First-principles data

Y3C (Immm) by r2SCAN+rVV10 -> F_vib(50 K) 34 meV per atom, F_vib(100 K) 31 meV per atom, F_vib(200 K) 12 meV per atom, F_vib(298 K) -17 meV per atom, F_vib(600 K) -147 meV per atom, F_vib(1000 K) -379 meV per atom
Ba2GeS4 (Pnma) by r2SCAN and r2SCAN+rVV10 -> frequency of the highest polar LO mode 441 1/cm
orthorhombic SnVO4 (Cmmm) by r2SCAN+U -> r.m.s. amplitude of vibration of oxygen parallel to the a axis at 298 K 0.072 Å, square root of the b-axis mean-square displacement of O at 298 K 0.075 Å, √⟨u_c²⟩ of O at 298 K 0.064 Å
eldfellite-type NaV(SO4)2, temperature: 300 K by r2SCAN+U -> frequency at 50% cumulative lattice thermal conductivity 88 1/cm, frequency at 90% cumulative lattice thermal conductivity 361 1/cm
triclinic Tl2SiSe3 (P-1) by HSE06+SOC -> intrinsic σ/τ along the most conductive axis at 900 K 8.9e-05 ×10¹⁸ per Ω m s, second-highest principal conductivity over scattering time at 900 K without doping 7e-05 ×10¹⁸ per Ω m s, undoped electrical conductivity over relaxation time along the third principal axis at 900 K 4.3e-05 ×10¹⁸ per Ω m s
CoSb3 skutterudite by DFT-r2SCAN -> static dielectric constant 33.9
rhombohedral Ca3CoScO6 (R-3c) by r2SCAN+U -> calculated direct gap Eg^dir 3.25 eV
orthorhombic IrPSe (Pca21) by DFT-r2SCAN -> C11 407 GPa, C12 75.8 GPa, C13 76.1 GPa, C22 375 GPa, C23 74.3 GPa, C33 414 GPa
tetragonal Sr2AlO3F (P4/nmm), temperature: 600 K by DFT-r2SCAN -> frequency at 50% cumulative lattice thermal conductivity 95 1/cm, frequency at 90% cumulative lattice thermal conductivity 487 1/cm
BeAs2 (C2/c), at 300 K by DFT-r2SCAN -> 100 × F_cubic/F_harmonic at classical thermal displacements 15, percentage contribution of four-phonon processes to the scattering of heat-carrying phonons 6, percentage contribution of tunneling to thermal conductivity 0.00
BaSr4Te5 (I4/mmm) by r2SCAN and r2SCAN+rVV10 -> frequency of the highest polar LO mode 166 1/cm
hexagonal NaGaSiO4 (P63) by DFT-r2SCAN -> longitudinal e_max 0.22 C m⁻², maximum longitudinal piezoelectric strain coefficient 2.8 pC/N, max. piezo charge constant d (shear mode) 6.3 pC/N, magnitude of dh 1.7 pC/N, maximum longitudinal piezoelectric voltage coefficient 46.5 mV m/N, maximum thickness-mode electromechanical coupling coefficient k_t² 0.8 %